With r2SCAN ΔSCF on r2SCAN+rVV10 geometries, we obtain for a surface Ti atom (bonded to 7 Si, and to Cl and 2 Si of the adsorbate; 0.1 Å above the adsorbate-free surface's top heavy atom) beside reacted Si2Cl6 (split into Cl2Si2 (on Si and Ti), 3 × Cl (on Ti) and Cl (on Si and Ti)) on clean C54-TiSi₂(001) slab (adsorbate coverage of 0.64 per nm²) (remark: its lab check passed, but had no case like this; the thin slab distorts; the surface is metastable, as it has a lower form; its calibration, in a metal, may not carry over; other products may be lower) a core-level Ti 2p3/2 binding energy (from the Fermi level, calibrated to one measured line) of 454.01 eV.

With RPBE ΔSCF on r2SCAN+rVV10 geometries, we obtain for a surface Ti atom (bonded to 5 N, and to N of the adsorbate; 0.1 Å below the adsorbate-free surface's top heavy atom) beside intact adsorbed NH3 on clean (100) surface of TiN (adsorbate coverage of 0.86 per nm²) (remark: its lab check passed, but had no case like this; its calibration, in a metal, may not carry over) a core-level Ti 2p3/2 binding energy (from the Fermi level, calibrated to one measured line) of 454.87 eV.